Computed values

With r2SCAN meta-GGA, we obtain for Ta3Ti2Ru7 (P-3m1) (remark: doubtful: the cell and its end members may not have kept one structure) a formation energy referenced to the P-3m1 phases of Ti5Ru7 and Ta5Ru7 of 18.38 meV/atom.